Computed values

Crystal  Case  Method  E_mix (reference: HfTaS2Se2 and HfTaS2Te2 sheets of the same type) [meV/atom]
Hf2Ta2S4Te3Se  freestanding sheet  MACE-MPA-0 (machine-learned potential)  -4.113